compound  case  theory  remark  ⁶⁷Zn C_Q [MHz]
amorphous InGaZnO4 (cooled at 270 K/ps)  Zn atom (bonded to 4 O; 2.70 Å from the defect) at interstitial H (charge -1; as a hydroxyl; nearest metals Zn at 2.4 Å, Ga at 2.4 Å, Ga at 2.5 Å, In at 2.7 Å and Zn at 2.7 Å)  HSE06 on r2SCAN geometries  such values missed their lab check; a learned potential made the glass; the structure isn't a minimum in HSE06; it may ionize in a larger cell; metals trap two of the electrons, and in HSE06 such forms are almost never as stable as charge +1  15.6